{"compound": "BeMo2O4", "space_group": "Fd-3m", "method": "r2SCAN+U", "net magnetic moment [μB per atom]": 0.86}
{"compound": "Ag3Au5S4", "space_group": "R-3m", "method": "DFT-r2SCAN", "volume [Å³ per atom]": 20.8}